DFT results

Formula & Case & Functional & Closest In···In contact within the cluster [Å] & min. distance to a surface silicon atom [Å] & Cluster net charge from Bader analysis [e] & Σm_Hirshfeld over the cluster atoms (spin only) [μB] & Adhesion energy of the cluster to the support, without cluster relaxation energy (positive = attractive) [eV] \\
\hline
2-atom In cluster on bare CoSi$_{2}$(111), ending in a Si-Co-Si trilayer & lowest-energy structure lying parallel to the surface & r²SCAN+rVV10 & 3.85 & 2.87 & 0.82 & 0.0 & 5.74 \\